rev-vdW-DF2 in Quantum ESPRESSO on VASP's geometries predicts that an antiparallel bilayer of ZrS2 on H-MoTe2 midway between AbA BaC and AbA CbA stacking (stacking sequence read from the bottom up, capital letters denote anions, lattice-matched by strain) (remark: not checked against measurements; rough, as the gap is nearly or fully closed; sensitive to the choice of valence shells) has an energy difference ΔE with respect to the AbA BaC stacking order of 5.72 meV per unit cell.

HSE06-D3(BJ) on r2SCAN+rVV10 geometries gives an antiparallel bilayer of CdI2-type ZnCl2 on H-MoTe2 in AbA AcB stacking (stacking sequence read from the bottom up, capital letters denote anions, lattice-matched by strain) (remark: not checked against measurements; sensitive to the layer spacing, which this method didn't relax) an energy difference ΔE with respect to the AbA BaC stacking order of 82.74 meV per unit cell.

optB86b-vdW gives an antiparallel bilayer of HfS2 on H-MoTe2 midway between AbA BaC and AbA CbA stacking (stacking sequence read from the bottom up, capital letters denote anions, lattice-matched by strain) (remark: not checked against measurements; rough, as the gap is nearly or fully closed; sensitive to the choice of valence shells) an energy difference ΔE with respect to the AbA BaC stacking order of 8.38 meV per unit cell and a van der Waals gap (distance between facing atomic planes) of 3.310 Å.

HSE06-D3(BJ) on r2SCAN+rVV10 geometries gives an antiparallel bilayer of SnS2 on H-MoTe2 in AbA AcB stacking (sites lettered from the bottom, anions in capitals, strained to a common lattice) (remark: not checked against measurements; sensitive to the layer spacing, which this method didn't relax) an energy difference ΔE with respect to the AbA BaC stacking order of 148.63 meV per unit cell.